{"formula": "Ti at the Σ = 5 (310)[001] symmetric tilt grain boundary in bcc W", "case": "GB solute coverage = 1.26 atoms nm⁻²", "xc": "PBEsol", "remark": "the same calculation in r2SCAN missed its lab check; the solute's site lies off the boundary plane", "strongest-binding-site segregation energy, relative to the most stable site in bulk W (negative if bound) [eV]": 0.13}